DFT results

| Compound | Symmetry | Case | Functional | Remark | Result |
|---|---|---|---|---|---|
| GaN(0001), with OH on three in four of the top Ga atoms and H2O on the rest, after adsorbing 7.6 HCl per nm² | - | 1.05 nm² cell | r²SCAN+rVV10 | a rebuilt layer, which a real surface needn't reach; from a provisional projection; the polar slab has an unscreened field; the starting surface has a lower form | mean ICOHP for H-N pairs where the added H binds to 1 N -8.93 eV; ICOBI_avg (H–N) for added H with 1 H–N bonds 0.81 |
| chlorine substituting for oxygen in amorphous indium gallium zinc oxide (In:Ga:Zn = 5:1:3) | - | mean across sites | HISS + transition-state theory with r²SCAN prefactors | a learned potential made the glass; not checked against measurements; a lower hop is often missed; one hop doesn't show how mobile it is | log10 of the lowest-barrier hop rate per second, charge +1, Cl moving to another site, at 100 °C -4.4; log10 of the lowest-barrier hop rate per second, charge +1, Cl moving to another site, at 250 °C 0.6; log10 of the lowest-barrier hop rate per second, charge +1, Cl moving to another site, at 400 °C 3.3 |
| wurtzite polymorph of Al₀.₆₇Sc₀.₃₃N with P substituting for 4.17 of every 100 anions | - | zero stress, single Al₃₂Sc₁₆P₂N₄₆ SQS, lowest-energy unconstrained switching path found, 48 f.u. reversed | HSE06 on r²SCAN+rVV10 geometries | - | calculated bandgap (at the transition state) 3.35 eV |
| ferroelectric orthorhombic hafnia | - | La-for-Hf substitution neighboring a Si-for-Hf substitution, charge 0, spin 1/2, about C1 symmetry, nucleus: Hf with 7 O at 2.06 to 2.20 Å, 2.14 Å from the atom with the most spin | PBEsol on HSE06 geometries | a lower, rearranged state exists; the electron may be partly the host's own; the isotropic part lacks core polarization | isotropic component of the ¹⁷⁷Hf hyperfine tensor -11.9 MHz; ¹⁷⁷Hf dipolar HFC A_dip (A∥ = A_iso + 2A_dip) -0.41 MHz |
| clean c-TaN(100) with a distorted structure | - | surface Ta atom (bonded to 5 N, and to O of the adsorbate; 0.6 Å below the adsorbate-free surface's top heavy atom; one of 3 alike) beside intact adsorbed Si(OEt)4, coverage 0.65 × 10¹⁴ cm⁻² | r²SCAN+rVV10 | the thin slab distorts; the surface is metastable, as it has a lower form | shortest Ta-N bond distance 2.18 angstrom; length of the longest tantalum–nitrogen bond 2.31 angstrom; d(Ta–O_ads) 2.20 angstrom |
| zinc blende GaN with Be on 16.7% of the cation sites and Ge on 16.7% of the cation sites | - | stress-free, one quasi-random Ga32Be8Ge8N48 cell | LDA | not checked against measurements | a-axis lattice parameter 4.365 angstrom |
| cubic gallium(III) phosphide | - | antisite Ga on the P sublattice, charge state 0, S = 1, approximately C_3v symmetry | PBEsol on HSE06 geometries | the ground state is unsure | net spin magnetization summed over all Ga sites 1.18 electrons; net spin magnetization summed over all P sites 0.82 electrons |
| α-cristobalite SiO2(101) with 4.9 single silanols per nm² | - | band of the torsion of OH bonded to Si (mixed with the bend of OH bonded to Ta; the higher in wavenumber of 2 such; one mode per cell) at the reacting site before the step Ta-O-H* + HfCl4 → Ta-O-HfCl3* + HCl (earlier: TaCl5 binds at O-H and loses Cl as HCl, then H2O replaces the grafted group's Cl with OH, releasing HCl (four times)), 1.6 nm² cell | PBEsol | such values missed their lab check in r2SCAN+rVV10 | harmonic vibrational frequency 1037 cm-1 |
| Ga-Zn-O in the amorphous phase (Ga:Zn at. ratio 2:1) | - | Ga atom (bonded to 4 O at 1.83 to 1.88 Å) (the higher in coupling of 2 such), defect-free, melt-quenched sample 8 | r²SCAN with semicore states | such values missed their lab check; a learned potential made the glass | ⁷¹Ga quadrupolar coupling constant C_Q 16.5 MHz |
| Br-Si(100)(2×1) with one Si-Br bond on each dimer atom | - | one impact of a neutral 25 eV Br atom, incident along the surface normal, on a trajectory passing 0.93 Å from the Br atom 2.1 Å above the top and 0.70 Å from the Si atom at the top, substrate at 0 K | r²SCAN molecular dynamics | not checked against measurements; one trajectory, not a mean | outgoing kinetic energy of the scattered bromine projectile 0.22 eV; E_f/E_i of the scattered Br 0.9 %; angle of emergence of the backscattered Br from the normal 46 °; total scattering angle of reflected Br with respect to the incident beam direction 134 ° |
| clean (110) facet of GaAs | - | etch step SOCl2(g) → Cl (on 1 Ga) + SOCl (on 1 As) (SOCl2 breaking its S-Cl bond), simulation box with 1.35 nm² in-plane area | r²SCAN+rVV10 | charges from the smooth valence density | overall Bader (AIM) charge on the atoms of gas-phase origin at the TS geometry -0.30 e; sum of the Bader charges of the atoms from the gas phase (products adsorbed) -0.83 e |
| RhAl | Pm-3m | Re on Al's site | r2SCAN | - | Re Bader charge 0.19 e; atomic magnetic moment of rhenium 1.58 Bohr magnetons; relaxation volume ΔV_rel 5.5 Å^3; shortest Re-Rh interatomic distance 2.62 angstrom; shortest Re-Al interatomic distance 2.96 angstrom |
| CuAu-I ordered InGaAs2 | P-4m2 | S on As's site next to a vacancy of As, In and Ga in alternate (001) planes (the real alloy is mostly random), charge 0, C1 symmetry, local vibrational mode: the only one | PBEsol at r²SCAN's lattice | may lie within the host's longitudinal optical band | harmonic frequency calculated in the 64-atom host supercell with one k-point 267 cm-1 |
| clean surface of Al₂O₃ in the amorphous phase | - | surface O atom (bonded to 2 Al, and to W of the adsorbate; 0.1 Å above the adsorbate-free surface's top heavy atom) beside intact adsorbed WF6, coverage 0.90 × 10¹⁴ cm⁻² | HSE06 ΔSCF on r²SCAN+rVV10 geometries | its lab check passed, but had no case like this; one small patch, and a learned potential made the glass; partly dissociated, with a bond stretched by over 18%; at best metastable, as a reacted form is lower | E_B(O 1s) (adsorbate-free surface E_vac = 0, calibrated to one experimental line) 538.07 eV; O 1s chemical shift referenced to the substrate's own O 1s line 1.25 eV |
| bilayer of H-WSTe (S-W-Te from the bottom) in AbA BaB stacking | - | stacking order: bottom → top, anions: uppercase | optB86b-vdW | not checked against measurements; rough, as the gap is nearly or fully closed | VBM relative to the vacuum level above -3.289 eV; conduction band minimum relative to the top vacuum level -3.211 eV |
| Ca-doped tetragonal (P42/nmc) Hf₀.₅Zr₀.₅O₂ with Ca on 6.25% of cation sites and compensating vacancies on 3.12% of O sites | - | 0% biaxial strain relative to the polar phase's (111) plane, lowest-energy orientation for this phase, one Hf₁₅Zr₁₅Ca₂O₆₂ SQS cell | r²SCAN+rVV10 | this method missed its lab check; the tetragonal cell is distorted, and is tetragonal only on average | film energy relative to the polar orthorhombic phase (Pca2_1) film -15.5 meV per formula unit |